Computed values

A surface Hf atom (bonded to 6 O; 0.9 Å below the adsorbate-free surface's top heavy atom) beside reacted HCl (split into Cl (on Hf) and H (on O)) on bare m-HfO$_{2}$(001) surface (coverage 0.95 per nm²) was studied in PBEsol ΔSCF on r2SCAN+rVV10 geometries (remark: its lab check passed, but had no case like this; the surface is metastable, as it has a lower form; other products may be lower; less sure for a transition metal in a compound), where its Hf 4f7/2 binding energy shift relative to the substrate peak equals 0.06 eV.
Within r2SCAN ΔSCF on r2SCAN+rVV10 geometries, a Hf atom (in C10H25HfN2O; bonded to O and 2 N, and to 2 O of the surface) of the adsorbed product of the step O-Hf(NEtMe)3* + tBuOH → O-Hf(NEtMe)2(OtBu)* + HNEtMe (earlier: Hf(NEtMe)4 binds at O-H and loses NEtMe as HNEtMe) on (101) surface of α-cristobalite SiO$_{2}$ with a single-silanol density of 4.9 nm⁻² (coverage 0.61 per nm²) (remark: not checked against measurements; the product may have lower forms; less sure for a transition metal in a compound) is found to have a Hf 4f7/2 core-level shift (CLS) referenced to Hf coordinated by 4 N in the free Hf(NEtMe)4 molecule of 0.97 eV, an initial-state part of the Hf 4f7/2 shift (relative to Hf bonded to 4 N in gaseous Hf(NEtMe)4) of 1.29 eV and a final-state (screening) part of the Hf 4f7/2 shift (relative to Hf bonded to 4 N in gaseous Hf(NEtMe)4) of -0.32 eV.